[OFR2] Ti-Ta-Al compound TiTaAl, (10-10) thin film, ~8 Å thick, outermost Al replaced by Ga: E_vac − E_F = 3.9 eV
[r²SCAN] Ru-Rh compound RuRh3, (100) thin film, thickness ≈ 8 Å: E_vac − E_F = 5.1 eV